| compound | symmetry | case | functional | remark | incompressibility [GPa] |
|---|---|---|---|---|---|
| WMoCo | Imm2 | - | PBEsol | - | 272 |
| TaWTi2C4 | C2/m | - | PBEsol | - | 316 |
| In7AlAs2Sb6 | Pm | - | PET-MAD-S 1.6 (machine-learned potential) | - | 47 |
| Ga₂As₂Se₃Te₃ | P2/m | - | rVV10 | - | 39 |
| Ca₂CrO₃I | P4/nmm | - | LDA | - | 57 |
| Rb2AgAuH6 | I4/mmm | - | PBEsol | - | 18 |
| Hg3Pb2S2Te3 | Cm | - | MACE-MPA-0 (machine-learned potential) | - | 17 |
| Hf₅Ti₂N₃ | R3̄m | - | PET-OMat-S (machine-learned potential) | - | 150 |
| Co₂Ni₂GeSi | P4mm | keeping the Pt₂Ni₂GeSi lattice | MACE-MPA-0 (machine-learned potential) | - | 84 |
| SrNbNO₂ | P4mm | - | r²SCAN | - | 94 |
| UPS | I4/mmm | - | MACE-MPA-0 (machine-learned potential) | - | 119 |
| Ba₆SnO₈ | Fm3̄m | - | SevenNet-l3i5 (machine-learned potential) | - | 69 |
| MgZnPbVO₆ | R3 | - | PET-OMat-S (machine-learned potential) | - | 89 |
| K₆O₂ClBr | Cmmm | - | MACE-MPA-0 (machine-learned potential) | - | 21 |
| In4Ge4Te3S | Pm | - | PET-OMat-S+D3(BJ) (machine-learned potential) | - | 30 |
| Ti₄C₃Bi | R3̄m | - | PET-OMAD-S (machine-learned potential) | - | 165 |
| MoMn3Pd12 | P4/mmm | - | SevenNet-0 (machine-learned potential) | - | 125 |
| HfTi₂Cu | P4/mmm | - | PET-OMat-S (machine-learned potential) | - | 111 |
| La₂Rh₃Hg | R3̄m | - | PBEsol | - | 131 |
| Sc₄CuSeS₂ | P2/m | - | MACE-MPA-0 (machine-learned potential) | - | 87 |
| CuInSbSe₄ | Imma | - | PBEsol | - | 66 |
| silver hexafluorotantalate | P4₂/mcm | - | r²SCAN | - | 41 |
| CaScS₂ | R3̄m | - | HSE12s | - | 84 |
| Mo₂TiCrN₄ | Imma | - | SevenNet-l3i5 (machine-learned potential) | - | 276 |
| Pd₃Co₄Ru | Cm | - | PET-OMat-S (machine-learned potential) | - | 135 |
| NaCaTlSi | F4̄3m | - | PBEsol | - | 38 |
| HfZrSbP | P6̄m2 | - | HSE06 | - | 128 |
| Sr2AlNbO6 | Fm-3m | - | SevenNet-l3i5 (machine-learned potential) | - | 167 |
| Ta₃PdNi₂ | P4/mmm | - | PBEsol | - | 227 |
| Mn₃Fe₂Pd | P3m1 | - | PET-OMat-S (machine-learned potential) | not the ground state | 132 |
| Ag₅Au₃ | P2/m | - | PBEsol | - | 139 |
| Pb2SnTiO6 | Fm-3m | - | MACE-MPA-0+D3(BJ) (machine-learned potential) | - | 169 |